First-principles data

the monocation [Ti(C3H2O4)(H2O)4]⁺ in water solution (octahedral, doublet, ligand bound by 2 carboxyl O; ligand, in any protonation state: malonate) was studied in B3LYP-D4/C-PCM with 12 explicit outer waters, where its average Ti–O(carboxyl) bond length equals 2.009 Å, its mean Ti–O(H2O) bond length equals 2.079 Å, its number of hydrogen bonds donated to outer-sphere water molecules equals 8 and its number of H-bonds accepted from outer-shell waters equals 3.